Relaxed structures from a DFT study of N2 adsorbed on Si-terminated tetragonal WSi2(112) precovered with 14.5 Si per nm²

They can include metastable forms and reference structures, such as a clean host or a free molecule. Learned potentials proposed many of the starting structures, and made any amorphous part.

A slab (N2Si78W24), relaxed in rev-vdW-DF2 with the first 48 atoms held:
104
Lattice="12.8777 0 0 -3.2607 9.6582 0 0 0 27.5" pbc="T T F"
Si 3.079 3.092 6
Si 9.518 3.092 6
Si -0.154 6.311 6
Si 6.285 6.311 6
Si 3.051 9.531 6
Si 9.49 9.531 6
Si 5.51 2.3 6.67
Si 11.949 2.3 6.67
Si 2.276 5.519 6.67
Si 8.715 5.519 6.67
Si -0.957 8.739 6.67
Si 5.482 8.739 6.67
W 1.479 1.485 7.322
W 7.918 1.485 7.322
W 4.685 4.705 7.322
W 11.124 4.705 7.322
W 1.451 7.924 7.322
W 7.89 7.924 7.322
Si 3.887 0.671 7.973
Si 10.326 0.671 7.973
Si 0.654 3.89 7.973
Si 7.093 3.89 7.973
Si 3.86 7.109 7.973
Si 10.299 7.109 7.973
Si 3.085 3.098 8.643
Si 9.524 3.098 8.643
Si -0.148 6.317 8.643
Si 6.29 6.317 8.643
Si 3.057 9.537 8.643
Si 9.496 9.537 8.643
W 5.493 2.283 9.294
W 11.932 2.283 9.294
W 2.26 5.503 9.294
W 8.699 5.503 9.294
W -0.973 8.722 9.294
W 5.465 8.722 9.294
Si 1.462 1.468 9.946
Si 7.901 1.468 9.946
Si 4.668 4.688 9.946
Si 11.107 4.688 9.946
Si 1.435 7.907 9.946
Si 7.874 7.907 9.946
Si 3.893 0.676 10.616
Si 10.332 0.676 10.616
Si 0.66 3.896 10.616
Si 7.099 3.896 10.616
Si 3.866 7.115 10.616
Si 10.304 7.115 10.616
W 3.084 3.093 11.335
W 9.518 3.091 11.271
W -0.171 6.319 11.287
W 6.29 6.316 11.326
W 3.049 9.517 11.283
W 9.492 9.533 11.255
Si 5.502 2.265 11.88
Si 11.921 2.291 11.908
Si 2.257 5.498 11.934
Si 8.709 5.513 11.898
Si -1.01 8.722 11.917
Si 5.471 8.717 11.906
Si 1.453 1.466 12.62
Si 4.665 4.693 12.647
Si 7.941 8.004 12.551
Si 7.93 1.461 12.66
Si 11.097 4.704 12.665
Si 1.421 7.937 12.669
W 3.904 0.692 13.229
W 10.352 0.697 13.244
W 0.638 3.918 13.234
W 7.119 3.866 13.175
W 3.844 7.128 13.273
W 10.288 7.124 13.327
Si -0.244 6.333 13.842
Si 9.536 3.122 13.858
Si 6.287 6.206 13.915
Si 3.03 9.539 13.883
Si 2.957 2.978 13.982
Si -0.493 1.84 14.41
Si 5.446 2.477 14.462
Si 8.654 5.478 14.493
Si 5.39 9.014 14.476
Si -1.234 9.08 14.513
Si 1.976 5.922 14.556
Si 8.614 8.63 14.863
Si -0.618 4.069 15.613
Si 4.683 6.09 15.676
Si 4.603 0.376 15.78
Si 9.558 1.474 15.793
Si 7.655 3.217 15.775
Si 10.734 5.995 15.804
Si 3.285 8.07 16.036
Si 3.867 3.863 16.055
Si 7.057 7.16 16.095
Si 0.129 0.528 16.299
Si 1.584 4.551 16.557
Si -0.668 7.577 16.807
Si 2.373 0.177 16.928
Si 5.561 2.343 16.919
Si 8.54 5.332 16.906
Si 5.434 8.952 16.871
Si 11.504 2.258 17.033
Si 1.532 6.812 17.068
N 4.719 5.577 19.278
N 5.481 6.244 19.712

A slab (N2Si78W24), relaxed in rev-vdW-DF2 with the first 48 atoms held:
104
Lattice="12.8777 0 0 -3.2607 9.6582 0 0 0 27.5" pbc="T T F"
Si 3.079 3.092 6
Si 9.518 3.092 6
Si -0.154 6.311 6
Si 6.285 6.311 6
Si 3.051 9.531 6
Si 9.49 9.531 6
Si 5.51 2.3 6.67
Si 11.949 2.3 6.67
Si 2.276 5.519 6.67
Si 8.715 5.519 6.67
Si -0.957 8.739 6.67
Si 5.482 8.739 6.67
W 1.479 1.485 7.322
W 7.918 1.485 7.322
W 4.685 4.705 7.322
W 11.124 4.705 7.322
W 1.451 7.924 7.322
W 7.89 7.924 7.322
Si 3.887 0.671 7.973
Si 10.326 0.671 7.973
Si 0.654 3.89 7.973
Si 7.093 3.89 7.973
Si 3.86 7.109 7.973
Si 10.299 7.109 7.973
Si 3.085 3.098 8.643
Si 9.524 3.098 8.643
Si -0.148 6.317 8.643
Si 6.29 6.317 8.643
Si 3.057 9.537 8.643
Si 9.496 9.537 8.643
W 5.493 2.283 9.294
W 11.932 2.283 9.294
W 2.26 5.503 9.294
W 8.699 5.503 9.294
W -0.973 8.722 9.294
W 5.465 8.722 9.294
Si 1.462 1.468 9.946
Si 7.901 1.468 9.946
Si 4.668 4.688 9.946
Si 11.107 4.688 9.946
Si 1.435 7.907 9.946
Si 7.874 7.907 9.946
Si 3.893 0.676 10.616
Si 10.332 0.676 10.616
Si 0.66 3.896 10.616
Si 7.099 3.896 10.616
Si 3.866 7.115 10.616
Si 10.304 7.115 10.616
W 9.49 9.535 11.229
W 3.085 3.095 11.3
W 9.512 3.077 11.255
W -0.151 6.332 11.318
W 6.285 6.315 11.321
W 3.041 9.513 11.321
Si 5.5 2.255 11.9
Si 11.919 2.276 11.905
Si 2.265 5.506 11.916
Si 8.717 5.494 11.884
Si -1.016 8.739 11.945
Si 5.467 8.712 11.919
Si 7.952 7.998 12.547
Si 1.447 1.493 12.573
Si 4.69 4.695 12.632
Si 7.913 1.453 12.699
Si 11.1 4.668 12.652
Si 1.438 7.951 12.695
W 10.361 0.694 13.229
W 0.659 3.92 13.181
W 7.133 3.872 13.195
W 10.298 7.087 13.231
W 3.857 0.726 13.274
W 3.864 7.102 13.323
Si 9.564 3.111 13.844
Si -0.196 6.256 13.881
Si 6.34 6.251 13.911
Si 2.973 3.102 13.978
Si 2.959 9.503 14.016
Si -0.514 1.908 14.436
Si 5.415 2.576 14.497
Si 2.24 5.536 14.533
Si 8.688 5.524 14.467
Si -1.196 8.873 14.481
Si 5.361 9.068 14.483
Si 8.796 8.714 14.764
Si 2.732 1.375 15.699
Si -0.353 4.144 15.681
Si 10.848 5.923 15.743
Si 4.885 5.952 15.738
Si 9.714 1.46 15.793
Si 7.788 3.275 15.793
Si 7.232 7.238 16.041
Si -0.19 7.453 16.039
Si 0.48 0.591 16.15
Si 3.583 7.849 16.064
Si 4.836 0.348 16.201
Si 3.763 3.888 16.311
Si 1.693 5.157 16.821
Si 5.673 2.495 16.927
Si 8.673 5.392 16.891
Si 5.606 8.944 16.879
Si 11.754 2.24 16.983
Si 1.684 7.62 17.479
N -1.952 8.355 19.04
N 10.12 7.822 19.569

A slab (N2Si78W24), relaxed in rev-vdW-DF2 with the first 48 atoms held:
104
Lattice="12.8777 0 0 -3.2607 9.6582 0 0 0 27.5" pbc="T T F"
Si 3.079 3.092 6
Si 9.518 3.092 6
Si -0.154 6.311 6
Si 6.285 6.311 6
Si 3.051 9.531 6
Si 9.49 9.531 6
Si 5.51 2.3 6.67
Si 11.949 2.3 6.67
Si 2.276 5.519 6.67
Si 8.715 5.519 6.67
Si -0.957 8.739 6.67
Si 5.482 8.739 6.67
W 1.479 1.485 7.322
W 7.918 1.485 7.322
W 4.685 4.705 7.322
W 11.124 4.705 7.322
W 1.451 7.924 7.322
W 7.89 7.924 7.322
Si 3.887 0.671 7.973
Si 10.326 0.671 7.973
Si 0.654 3.89 7.973
Si 7.093 3.89 7.973
Si 3.86 7.109 7.973
Si 10.299 7.109 7.973
Si 3.085 3.098 8.643
Si 9.524 3.098 8.643
Si -0.148 6.317 8.643
Si 6.29 6.317 8.643
Si 3.057 9.537 8.643
Si 9.496 9.537 8.643
W 5.493 2.283 9.294
W 11.932 2.283 9.294
W 2.26 5.503 9.294
W 8.699 5.503 9.294
W -0.973 8.722 9.294
W 5.465 8.722 9.294
Si 1.462 1.468 9.946
Si 7.901 1.468 9.946
Si 4.668 4.688 9.946
Si 11.107 4.688 9.946
Si 1.435 7.907 9.946
Si 7.874 7.907 9.946
Si 3.893 0.676 10.616
Si 10.332 0.676 10.616
Si 0.66 3.896 10.616
Si 7.099 3.896 10.616
Si 3.866 7.115 10.616
Si 10.304 7.115 10.616
W 3.084 3.093 11.334
W 9.518 3.091 11.271
W -0.171 6.319 11.287
W 6.29 6.316 11.325
W 3.049 9.517 11.284
W 9.492 9.533 11.254
Si 5.502 2.265 11.88
Si 11.921 2.291 11.909
Si 2.257 5.497 11.934
Si 8.709 5.513 11.897
Si -1.01 8.723 11.916
Si 5.471 8.717 11.906
Si 1.453 1.465 12.621
Si 4.665 4.693 12.646
Si 7.941 8.005 12.551
Si 7.93 1.461 12.661
Si 11.097 4.703 12.666
Si 1.421 7.937 12.669
W 3.904 0.692 13.23
W 10.353 0.696 13.245
W 0.638 3.919 13.236
W 7.119 3.866 13.175
W 3.844 7.128 13.272
W 10.288 7.124 13.326
Si -0.244 6.334 13.841
Si 9.536 3.123 13.859
Si 6.286 6.206 13.915
Si 3.032 9.539 13.883
Si 2.956 2.977 13.981
Si -0.491 1.837 14.411
Si 5.444 2.481 14.463
Si 8.651 5.481 14.492
Si 5.392 9.012 14.478
Si -1.23 9.07 14.51
Si 1.976 5.926 14.554
Si 8.617 8.633 14.864
Si -0.625 4.067 15.611
Si 4.685 6.091 15.678
Si 4.612 0.378 15.781
Si 9.557 1.473 15.793
Si 7.656 3.218 15.774
Si 10.731 5.995 15.805
Si 3.283 8.069 16.037
Si 3.868 3.865 16.056
Si 7.057 7.16 16.094
Si 0.127 0.532 16.306
Si 1.582 4.551 16.544
Si -0.669 7.569 16.819
Si 2.377 0.169 16.907
Si 5.562 2.348 16.92
Si 8.538 5.332 16.906
Si 5.43 8.95 16.875
Si 11.499 2.26 17.037
Si 1.534 6.807 17.073
N 1.644 3.088 19.759
N 2.256 2.18 19.872

A slab (N2Si78W24), relaxed in rev-vdW-DF2 with the first 48 atoms held:
104
Lattice="12.8777 0 0 -3.2607 9.6582 0 0 0 27.5" pbc="T T F"
Si 3.079 3.092 6
Si 9.518 3.092 6
Si -0.154 6.311 6
Si 6.285 6.311 6
Si 3.051 9.531 6
Si 9.49 9.531 6
Si 5.51 2.3 6.67
Si 11.949 2.3 6.67
Si 2.276 5.519 6.67
Si 8.715 5.519 6.67
Si -0.957 8.739 6.67
Si 5.482 8.739 6.67
W 1.479 1.485 7.322
W 7.918 1.485 7.322
W 4.685 4.705 7.322
W 11.124 4.705 7.322
W 1.451 7.924 7.322
W 7.89 7.924 7.322
Si 3.887 0.671 7.973
Si 10.326 0.671 7.973
Si 0.654 3.89 7.973
Si 7.093 3.89 7.973
Si 3.86 7.109 7.973
Si 10.299 7.109 7.973
Si 3.085 3.098 8.643
Si 9.524 3.098 8.643
Si -0.148 6.317 8.643
Si 6.29 6.317 8.643
Si 3.057 9.537 8.643
Si 9.496 9.537 8.643
W 5.493 2.283 9.294
W 11.932 2.283 9.294
W 2.26 5.503 9.294
W 8.699 5.503 9.294
W -0.973 8.722 9.294
W 5.465 8.722 9.294
Si 1.462 1.468 9.946
Si 7.901 1.468 9.946
Si 4.668 4.688 9.946
Si 11.107 4.688 9.946
Si 1.435 7.907 9.946
Si 7.874 7.907 9.946
Si 3.893 0.676 10.616
Si 10.332 0.676 10.616
Si 0.66 3.896 10.616
Si 7.099 3.896 10.616
Si 3.866 7.115 10.616
Si 10.304 7.115 10.616
W 9.49 9.535 11.229
W 3.085 3.095 11.3
W 9.512 3.077 11.255
W -0.151 6.332 11.318
W 6.285 6.315 11.321
W 3.041 9.514 11.321
Si 5.5 2.255 11.9
Si 11.919 2.276 11.905
Si 2.265 5.506 11.916
Si 8.717 5.494 11.884
Si -1.016 8.739 11.945
Si 5.468 8.712 11.919
Si 7.952 7.998 12.548
Si 1.447 1.493 12.572
Si 4.69 4.696 12.632
Si 7.913 1.453 12.699
Si 11.1 4.668 12.652
Si 1.437 7.951 12.695
W 10.361 0.694 13.229
W 0.658 3.919 13.181
W 7.133 3.872 13.194
W 10.299 7.087 13.231
W 3.857 0.727 13.273
W 3.864 7.103 13.323
Si 9.564 3.111 13.844
Si -0.196 6.255 13.881
Si 6.341 6.251 13.912
Si 2.973 3.103 13.977
Si 2.959 9.503 14.015
Si -0.513 1.906 14.438
Si 5.415 2.577 14.497
Si 2.241 5.536 14.533
Si 8.689 5.523 14.467
Si -1.195 8.872 14.481
Si 5.361 9.067 14.483
Si 8.797 8.715 14.764
Si 2.73 1.377 15.697
Si -0.354 4.143 15.68
Si 10.848 5.923 15.743
Si 4.883 5.955 15.737
Si 9.714 1.46 15.793
Si 7.788 3.275 15.793
Si 7.232 7.239 16.042
Si -0.186 7.452 16.039
Si 3.582 7.852 16.065
Si 4.835 0.349 16.196
Si 0.481 0.588 16.156
Si 3.763 3.889 16.311
Si 1.692 5.156 16.82
Si 5.672 2.495 16.927
Si 8.673 5.391 16.89
Si 5.606 8.945 16.88
Si 11.754 2.239 16.983
Si 1.684 7.616 17.483
N 9.959 8.199 19.177
N -1.905 7.899 19.483

A slab (N2Si78W24), relaxed in rev-vdW-DF2 with the first 48 atoms held:
104
Lattice="12.8777 0 0 -3.2607 9.6582 0 0 0 27.5" pbc="T T F"
Si 3.079 3.092 6
Si 9.518 3.092 6
Si -0.154 6.311 6
Si 6.285 6.311 6
Si 3.051 9.531 6
Si 9.49 9.531 6
Si 5.51 2.3 6.67
Si 11.949 2.3 6.67
Si 2.276 5.519 6.67
Si 8.715 5.519 6.67
Si -0.957 8.739 6.67
Si 5.482 8.739 6.67
W 1.479 1.485 7.322
W 7.918 1.485 7.322
W 4.685 4.705 7.322
W 11.124 4.705 7.322
W 1.451 7.924 7.322
W 7.89 7.924 7.322
Si 3.887 0.671 7.973
Si 10.326 0.671 7.973
Si 0.654 3.89 7.973
Si 7.093 3.89 7.973
Si 3.86 7.109 7.973
Si 10.299 7.109 7.973
Si 3.085 3.098 8.643
Si 9.524 3.098 8.643
Si -0.148 6.317 8.643
Si 6.29 6.317 8.643
Si 3.057 9.537 8.643
Si 9.496 9.537 8.643
W 5.493 2.283 9.294
W 11.932 2.283 9.294
W 2.26 5.503 9.294
W 8.699 5.503 9.294
W -0.973 8.722 9.294
W 5.465 8.722 9.294
Si 1.462 1.468 9.946
Si 7.901 1.468 9.946
Si 4.668 4.688 9.946
Si 11.107 4.688 9.946
Si 1.435 7.907 9.946
Si 7.874 7.907 9.946
Si 3.893 0.676 10.616
Si 10.332 0.676 10.616
Si 0.66 3.896 10.616
Si 7.099 3.896 10.616
Si 3.866 7.115 10.616
Si 10.304 7.115 10.616
W 3.084 3.093 11.334
W 9.518 3.091 11.271
W -0.171 6.319 11.287
W 6.29 6.316 11.325
W 3.049 9.517 11.284
W 9.492 9.533 11.255
Si 5.502 2.265 11.88
Si 11.921 2.291 11.909
Si 2.257 5.497 11.934
Si 8.709 5.513 11.897
Si -1.01 8.723 11.916
Si 5.471 8.717 11.906
Si 1.453 1.465 12.621
Si 4.665 4.693 12.646
Si 7.941 8.004 12.551
Si 7.93 1.461 12.661
Si 11.097 4.703 12.666
Si 1.421 7.937 12.669
W 3.904 0.692 13.23
W 10.353 0.696 13.245
W 0.638 3.918 13.236
W 7.12 3.866 13.175
W 3.844 7.128 13.272
W 10.288 7.124 13.326
Si -0.244 6.334 13.841
Si 9.536 3.122 13.859
Si 6.286 6.206 13.915
Si 3.032 9.541 13.883
Si 2.957 2.978 13.981
Si -0.491 1.837 14.411
Si 5.445 2.481 14.463
Si 8.651 5.481 14.492
Si 5.391 9.013 14.478
Si -1.23 9.07 14.51
Si 1.976 5.926 14.554
Si 8.616 8.632 14.864
Si -0.624 4.067 15.611
Si 4.688 6.091 15.678
Si 4.611 0.378 15.781
Si 9.558 1.471 15.794
Si 7.657 3.216 15.774
Si 10.732 5.993 15.805
Si 3.283 8.066 16.034
Si 3.87 3.865 16.055
Si 7.059 7.157 16.095
Si 0.128 0.53 16.304
Si 1.584 4.549 16.544
Si -0.669 7.567 16.818
Si 2.377 0.167 16.909
Si 5.563 2.347 16.92
Si 8.541 5.329 16.906
Si 5.432 8.944 16.874
Si 11.502 2.258 17.037
Si 1.534 6.806 17.072
N 1.918 3.151 19.784
N 2.55 2.253 19.861
